Calculated properties

Within DFT-PBE, Cs3TaTe4 (space group R3c) is found to have a heat of formation of -0.84 eV/atom.